Calculated properties

- Ga2InN3 [Cm], under biaxial strain of -2% in the (100) plane: PBE maximum distance from Ga to its first-shell neighbors 2.064 Å, relative change in the (100) interplanar spacing 1.040 %
- ordered Ga0.5In0.5P0.5Sb0.5 [Pmm2]: PBE maximum distance from Ga to its first-shell neighbors 2.658 Å
- ordered In0.75Al0.125Ga0.125S [Amm2]: r2SCAN maximum distance from Ga to its first-shell neighbors 2.300 Å
- ordered CuGa0.5Al0.5O2 [Pnnm], under biaxial strain of -1.5% in the (001) plane: PBEsol maximum distance from Ga to its first-shell neighbors 1.973 Å, relative change in the (001) interplanar spacing 1.111 %
- Cl4GaLi [C2/m], uniaxial strain ε = +3% along [010]: PBE+D3(BJ) maximum distance from Ga to its first-shell neighbors 2.485 Å, mean transverse normal strain -0.696 %
- ordered InGa0.5Al0.5O3 [Cm], under biaxial strain of +2% in the (001) plane: PBE maximum distance from Ga to its first-shell neighbors 2.256 Å, relative change in the (001) interplanar spacing -0.802 %
- ordered Ga0.5Al0.5N [Pm], under biaxial strain of +1.5% in the (100) plane: PBEsol maximum distance from Ga to its first-shell neighbors 2.137 Å, relative change in the (100) interplanar spacing -0.665 %
- AlCuGa [Fmmm], under biaxial strain of +1.5% in the (001) plane: PBEsol maximum distance from Ga to its first-shell neighbors 3.223 Å, relative change in the (001) interplanar spacing -1.071 %
- Ba2GaO6Ta [P4/mmm], under biaxial strain of -1.2% in the (100) plane: PBEsol (remark: doubtful) maximum distance from Ga to its first-shell neighbors 2.077 Å
- AlGa5P6 [C222], under biaxial strain of -2.4% in the (001) plane: r2SCAN maximum distance from Ga to its first-shell neighbors 2.343 Å, relative change in the (001) interplanar spacing 2.067 %
- Ga3N8V3 [Pm], uniaxial strain ε = +1.5% along [001]: PBEsol maximum distance from Ga to its first-shell neighbors 1.988 Å, mean transverse normal strain -0.437 %
- ordered In0.6Ga0.4Sb [Cm], uniaxial strain ε = +2.4% along [100]: r2SCAN maximum distance from Ga to its first-shell neighbors 2.720 Å